First-principles data

Task: estimate the r2SCAN+D3(BJ) result for LaIn3 [Pm-3m].
Answer: elastic constant C44 34.71 GPa, isotropic Poisson ratio (VRH) 0.263, longitudinal wave velocity of the polycrystalline aggregate 3.675 km/s, S-wave velocity of the polycrystalline material 2.085 km/s and Debye characteristic temperature from elastic data 231.4 K
Experiment gives it a Debye temperature of 170 K (AuCu3 type, calorimetric, fit to heat capacity over 7-300 K).

Q: What does MACE-MPA-0 (machine-learned potential) give for tungsten manganese cobalt phosphide (WMnCo₂P₂) [Pmn2₁, #31]?
A: The lowest ω_opt(Γ) (< 0 if imaginary) is 94.95 cm-1.

Q: What does PET-OMat-S (machine-learned potential) give for Na₃VSb₂Cl₂ [Fmm2, #42] (remark: without LO-TO splitting)?
A: The highest Γ-point phonon frequency is 321 cm-1.

Q: What does DFT (r2SCAN) give for cesium manganese fluoride (CsMnF₄) [P4/n, #85]?
A: The magnetic moment per atom is 0.67 Bohr magnetons per atom.

Q: What does WC give for BiSbN₂Cl₂ [Cmmm, #65] (at 4.5 GPa)?
A: The calculated bandgap is 0.00 eV.

Task: estimate the DFT (LDA) result for Ge₂Bi₂Te₅ [Cm, #8] (+1.6% biaxial strain in the (001) plane).
Answer: strain energy per atom 4.663 meV/atom and average in-plane stress (σxx + σyy)/2 (tensile > 0) 1.464 GPa

Q: What does HSE06@PBE give for Sn₃GeO₄ [Cm, #8] (+2% uniaxial strain along [001], other dimensions held)?
A: The calculated bandgap is 1.10 eV.

Task: estimate the rev-vdW-DF2 result for TaTiSe₂Te₂ [P3m1, #156].
Answer: density ρ 7.178 g/cm³, avg. NN distance rNN 2.656 Å, lattice parameter a 3.576 Å, cell length c 13.41 Å and average nearest-neighbor distance at the 6-coordinate Ta site 2.711 Å